Calculated properties

a short-circuited thin-film capacitor of (001)-oriented P4mm BaTiO<sub>3</sub> contacted by the SrO planes of two SrRuO<sub>3</sub>(001) electrodes (17 cation planes thick, ending in TiO2, at -3% biaxial strain, cubic perovskite SrRuO3 strained to fit the film, abrupt single-domain model) was studied in HSE06 band edges on the r²SCAN+rVV10 line-up (remark: this method missed its lab check; sensitive to spin; carriers spilled into the film in r2SCAN+rVV10, so barriers and fields reflect a pinned band edge, not the interface), where its electron injection barrier at the electrode from which the polarization points away equals 1.85 eV, its electron barrier Φ<sub>e</sub> at the interface with positive bound polarization charge equals 0.39 eV, its E<sub>F</sub> − E<sub>V</sub> at the interface that the polarisation points away from equals 1.57 eV and its p-type Schottky barrier with polarisation pointing towards the interface equals 3.04 eV.
Within rev-vdW-DF2, Mo(NH<sub>3</sub>)F<sub>5</sub>(ad) → Mo(NH<sub>3</sub>)F<sub>4</sub>(ad) + F(ad) on β-Mo<sub>2</sub>N(001) (Mo/N-terminated) (remark: this method puts whole depositions too far uphill) is found to have a reaction energy relative to isolated adsorbed species, without coadsorbate interactions of -1.73 eV.
The reaction O-H* + Ta(NtBu)(NEt2)3 → O-Ta(NtBu)(NEt2)2* + HNEt2 (first ligand exchange) on hydroxylated m-HfO<sub>2</sub>(-111) with 2.3 terminal and 2.3 bridging OH groups per nm² (1.31 nm² cell) was studied in r²SCAN+rVV10, where its d(Ta-O) of the new bond, product equals 2.01 angstrom.
the gas-phase electron-impact dissociative ionization e + SnClI<sub>3</sub> → SnClI<sub>2</sub>⁺ + I + 2e was studied in PBE0-D3(BJ)//ωB97X-D3(BJ) (remark: not checked against measurements), where its thermochemical threshold at 0 K equals 10.28 eV.
Within HSE06-D3(BJ)//r²SCAN+rVV10, the etch step (*O)2SiF2 + HF(g) → (*O)SiF3 + *OH (HF breaking the Si-O back bond; once the site has reacted with 1 HF) on amorphous SiO<sub>2</sub> surface with 4.1 OH nm⁻² (at a site where one Si atom starts bonded to F at 1.57, F at 1.58, O at 1.59, O at 1.61 Å, 1.45 nm² cell) (remark: not checked against measurements; one patch of a glass that a learned potential made; one site of one small amorphous model; the surface is metastable, as it has a lower form) is found to have an adsorption energy of the unreacted molecule (negative = exothermic) of -0.61 eV and a reaction energy with the separated reactants as the zero of energy of -0.58 eV.
The band of the O-H stretch of hydrogen-bonded OH bonded to two Ga (the 3rd highest in wavenumber of 4 such; 2 modes per cell) on hydroxylated β-Ga<sub>2</sub>O<sub>3</sub>(010) slab carrying 5.8 bridging and 5.8 terminal OH groups per square nanometer (1.4 nm² cell) was studied in r²SCAN+rVV10, where its avg. bond length (stretching bonds) equals 0.989 angstrom and its hydrogen-bonded H···O separation equals 1.75 angstrom.
Within ωB97M-V//ωB97X-D3(BJ), the Cl⁻ + NiBr dissociation channel of isolated NiClBr⁻ (remark: not checked against measurements) is found to have a dissociation energy at 0 K of 3.12 eV.
a two-atom system of uncharged V and Sr in free space (lowest electronic state found, relative to the separate atoms) was studied in scalar-relativistic ωB97M-V (remark: not checked against measurements), where its pair potential V(r) at r = 0.6 Å equals 856.1 eV, its pair potential V(r) at r = 0.7 Å equals 516.1 eV, its pair potential V(r) at r = 0.8 Å equals 315.4 eV, its pair potential V(r) at r = 0.9 Å equals 194.9 eV, its pair potential V(r) at r = 1 Å equals 125.2 eV and its pair potential V(r) at r = 1.1 Å equals 80.79 eV.
Within r²SCAN+rVV10, 6.25% Si-substituted polar orthorhombic ZrO<sub>2</sub> (Pca21) with layer-by-layer dopant filling of adjacent cation planes normal to b (stress-free, Zr30Si2O64 cell, lowest unconstrained path found for polarization reversal in 32 formula units) (remark: not checked against measurements) is found to have an activation barrier for ferroelectric switching of 48.8 meV per formula unit.
The reaction O-H* + SiMe3(NMe2) → O-SiMe3* + HNMe2 (first ligand exchange) on hydroxylated α-Al2O3(0001), with 5.1 terminal OH and 5.1 bridging OH per nm² (1.37 nm² cell) was studied in RPBE//r²SCAN+rVV10 (remark: not checked against measurements), where its precursor-state adsorption energy before reaction (negative = bound) equals -0.03 eV, its ΔE<sub>rxn</sub> from the separated reactants to the separated products equals -0.55 eV, its ΔE<sub>rxn</sub> from the separated reactants to the adsorbed products, prior to desorption equals -0.51 eV and its energy of desorption of the gaseous product equals -0.05 eV.
Within LAK on r²SCAN geometries, an O atom (neighbours Zn at 1.94 Å (which has 4 O), Zn at 1.98 Å (4 O), Zn at 1.98 Å (4 O), Zn at 2.07 Å (4 O); 2.52 Å from the defect) at interstitial H (charge 0; as H on metal; nearest metals Zn at 1.7 Å, Zn at 1.8 Å, Zn at 2.1 Å, Zn at 3.5 Å and Ga at 3.5 Å) in amorphous mixed oxide of indium, gallium and zinc in the atomic proportions 2:1:3 (remark: a learned potential made the glass; the structure isn't a minimum in HSE06; this form is never the stable one in HSE06) is found to have a ¹⁷O a<sub>iso</sub> of -22.1 MHz, a ¹⁷O hyperfine principal value (smallest in magnitude) of -0.1 MHz, a ¹⁷O hyperfine principal value (intermediate in magnitude) of 0.2 MHz and a principal value of A(¹⁷O) with the largest magnitude of -66.4 MHz.
Within scalar-relativistic LDA, an isolated pair of neutral Br and Tl atoms (lowest electronic state found, head-on collision, by centre-of-mass energy) (remark: not checked against measurements; lacks spin-orbit coupling, which matters here) is found to have a distance of closest approach at 1 eV of 1.897 angstrom, a distance of closest approach at 3 eV of 1.831 angstrom, a distance of closest approach at 10 eV of 1.679 angstrom, a distance of closest approach at 30 eV of 1.467 angstrom and a distance of closest approach at 100 eV of 1.195 angstrom.